Q: What does HSE06 with spin-orbit coupling give for Li3TaPd3S4 in #215?
A: The computed band-gap energy is 1.4 eV.

Q: What does r²SCAN give for MgWN2 in #160?
A: The G is 202 GPa and the Young's modulus E is 486 GPa.

Q: What does HSE give for Na6SeS5 in #189?
A: The computed band-gap energy is 2.1 eV.

Task: estimate the HSE result for famatinite Cu3SbS4.
Answer: formation energy -0.3 eV per atom
Measurements on Cu3SbS4 (I-42m) find a formation enthalpy of -200 kJ/mol, or -0.259 eV/atom (298 K, EMF).

Q: What does r2SCAN+U+rVV10 give for Cu14MgO16 in #1?
A: The formation energy is -0.9 eV per atom.

Task: estimate the r²SCAN result for Gd8CuGa7O24 in #14.
Answer: D_calc 8.12 g/cm3, E_hull (compound itself excluded from the hull) 31 meV atom⁻¹ and E_coh per atom 5.94 eV per atom

Task: estimate the r2SCAN+U result for Ba2YFeO5 in #14.
Answer: D_calc 5.51 g/cm3 and E_hull (compound itself excluded from the hull) -6 meV atom⁻¹

Q: What does r²SCAN give for Al4Si2C5 in #14?
A: The volume per atom is 11 A^3/atom.